First-principles data

* NH/RuAl(110), Al/Ru-terminated surface, supercell area of 1.01 nm²: rev-vdW-DF2 (remark: not checked against measurements) mean formation energy per adsorbate (1.0 per nm², against NH3(g) and H2(g)) -0.56 eV, mean formation energy per adsorbate (3.9 per nm², against NH3(g) and H2(g)) -0.57 eV, mean formation energy per adsorbate (5.9 per nm², against NH3(g) and H2(g)) -0.52 eV, mean formation energy per adsorbate (7.9 per nm², against NH3(g) and H2(g)) -0.45 eV, mean formation energy per adsorbate (9.9 per nm², against NH3(g) and H2(g)) -0.38 eV, mean formation energy per adsorbate (11.8 per nm², against NH3(g) and H2(g)) -0.32 eV
* MgF2 surface with (110) orientation, reaction Mg* + 2 F* + TMEDA(g) → Mg vacancy + MgF2(TMEDA)(g) (TMEDA = tetramethylethylenediamine) at a top Mg atom (originally bonded to 5 F), 1.58 nm² supercell: rev-vdW-DF2//r2SCAN+rVV10 (remark: not checked against measurements) overall reaction energy per atom removed 3.36 eV
* germanium (Ge) (Fd-3m), stretched equally in all directions within (111), thickness unconstrained: r2SCAN meta-GGA (remark: not checked against measurements) ideal biaxial strength (first peak of the true stress) 12.7 GPa, engineering biaxial strain at the peak stress 18 %, ratio of the ideal strength to the biaxial modulus 0.072
* 3C-SiC (F-43m), Pd on Si's site: HSE06 hybrid DFT (remark: less sure for a partly filled d or f shell) transition level above valence band (+2/+1) 0.50 eV, transition level below conduction band (+2/+1) 1.73 eV, transition level above valence band (+1/0) 1.02 eV, transition level below conduction band (+1/0) 1.21 eV, transition level above valence band (0/-1) 1.55 eV, transition level below conduction band (0/-1) 0.68 eV
* substitutional Si on one Al site 5.4 Å below the Al-terminated Al3Ti(110) surface: BEEF-vdW on rescaled rev-vdW-DF2 geometries (remark: the same calculation in rev-vdW-DF2 missed its lab check on pure metals) substitution energy (Si taken from solid Si, Al returned to solid Al) -0.14 eV
* ring-opening reaction of cyclo[C(CH2CH3)(O)CHCHCHCH]* to adsorbed CH3CH2C(O)CHCHCHCH over Rh(111): optB88-vdW//rev-vdW-DF2 (remark: the same calculation in rev-vdW-DF2 missed its lab check) activation barrier from the adsorbed reactant 0.62 eV
* tungsten disilicide (WSi2) (I4/mmm), isolated 0.68 nm thick (110) slab, 3 atomic planes, ordered array of 5.6 N adatoms per nm² on the upper surface, at 300 K, current flow in the [1-1-1] direction, resolved by projecting onto atom-centered spheres: r2SCAN meta-GGA share of the ballistic conductance (on the adsorbed N) 4.7 %, share of the ballistic conductance (layer 1 from the top, W/Si) 33.4 %, share of the ballistic conductance (layer 2 from the top, W/Si) 22.3 %, share of the ballistic conductance (layer 3 from the top, W/Si) 39.6 %
* aqueous half-reaction [Mo(OH)4(H2O)2] + H⁺ + e⁻ ⇌ [Mo(OH)3(H2O)3]: PBE0-D3(BJ)/SMD//B3LYP-D4 with no outer waters (remark: the same calculation in ωB97M-V/SMD missed its lab check; the method's mean absolute error on like measurements is 0.38 V) standard reduction potential vs SHE -0.50 V
* a-HfO2, one Kr atom, in one cell's bottleneck window, ringed by 5 hafnium and 5 oxygen atoms, centered 0.69 Å from the nearest atom of the unperturbed matrix, closest approach 2.53 Å between krypton and hafnium: r2SCAN+rVV10 (remark: not checked against measurements; a learned potential made the glass; bonds of the glass change; a lower path may be missing) barrier to permeation (highest point of the easiest path through the glass, relative to the free gas) 6.56 eV, barrier to diffusion (highest point of the easiest path through the glass, relative to the lowest site) 5.28 eV, zero-point correction to the barrier to permeation 0.03 eV
* F/Si(100)-(2×1) with F-Si-Si-F dimers, etch step (*Si)2CF2 + HF(g) → (*Si)CHF2 + *SiF (HF breaking the C-Si back bond; once the site has reacted with 1 F2; C in place of the reacting Si atom), cell area 1.18 nm²: r2SCAN+rVV10 change in the cell's outward dipole (at the transition state, from the surface before the step) -0.07 e Å, Hirshfeld charge of the reacting Si atom (at the transition state) 0.14 e, Hirshfeld charge of the reacting C atom (at the transition state) 0.04 e, Hirshfeld charge of the reacting F atom (at the transition state) -0.16 e, Hirshfeld charge of the reacting H atom (at the transition state) 0.05 e, change in the cell's outward dipole (with the products adsorbed, from the surface before the step) -0.05 e Å
* clean Si(001)-2×1, reaction BH3(g) → BH2* + H* (dissociative adsorption; BH2 goes to the As atom and H to the Si atom) at the two atoms of one dimer (bare Si and bare As), 2.36 nm² cell: HSE06-D3(BJ)//r2SCAN+rVV10 (remark: r2SCAN+rVV10 missed its lab check on barriers; a barrierless path may exist; a higher saddle may lie on the way; its electronic state is in doubt; the adsorbed state is at another site; the saddle may be that of another motion) activation barrier (from the adsorbed state) 1.29 eV
* the reaction AlH(acac)* → AlH* + acac* on Mo(110), acac: acetylacetonate: rev-vdW-DF2 (remark: this method puts whole depositions too far uphill) reaction energy (each species adsorbed separately) 0.28 eV
* gas-phase reaction InHEt2 → InEt2 + H: a collision-limit estimate on PBE0-D3(BJ) (remark: not checked against measurements) log10 of an upper bound on the high-pressure rate constant in s⁻¹ (200 °C) -14.4, log10 of an upper bound on the high-pressure rate constant in s⁻¹ (300 °C) -9.0, log10 of an upper bound on the high-pressure rate constant in s⁻¹ (400 °C) -5.2
* Al3Y (P63/mmc), 0.2 atomic percent excess yttrium: r2SCAN + dilute-defect thermodynamics (remark: this method missed its lab check on diffusion in compounds) effective activation energy at 300 °C of diffusion by the Al vacancy, formation plus migration (in the basal plane) 3.00 eV, effective activation energy at 300 °C of diffusion by the Al antisite-vacancy pair, formation plus migration (in the basal plane) 11.62 eV, effective activation energy at 300 °C of diffusion by the Y antisite-vacancy pair, formation plus migration (in the basal plane) 2.54 eV, effective activation energy at 300 °C of diffusion by the Al interstitial, formation plus migration (in the basal plane) 4.21 eV
* gaseous Pt(PF3)2, name: bis(trifluorophosphine)platinum: ωB97M-V//ωB97X-D3(BJ) (remark: not checked against measurements) vertical ionization energy 9.08 eV, adiabatic ionization energy 8.39 eV, vertical electron affinity 0.66 eV, adiabatic electron affinity 1.05 eV, anion vertical detachment energy 1.36 eV
* hydrogen-covered Si0.75Ge0.25 (001) surface with 2×1 periodicity, apart from the reaction site, with in-plane lattice constrained to silicon (ε = −1.0%), reaction Cl* + H* → HCl(g) (recombinative desorption) at the two atoms of one dimer (Si-Cl and Ge-H), 2.36 nm² supercell: ωB97M-V//r2SCAN+rVV10 with a CCSD(T) cluster correction (remark: not checked against measurements; one random arrangement of the alloy) reaction energy (to the separated products) 2.66 eV